First-principles data

allabogdanite (Fe2P) [Pnma] by PBE -> net magnetic moment μ 0.56 μ_B/atom; vs measured: Fe2P (hexagonal, P-62m): saturation moment per atom 0.98 μB
Li5CrMn3P4 [Cm] by r2SCAN -> net magnetic moment μ 0.00 μ_B/atom
K2MnH6 [Fm-3m] by PBE -> mean atomic volume 15.6 Å^3/atom
BaZr(BO3)2 [R-3] by PBE -> net magnetic moment μ 0.00 μ_B/atom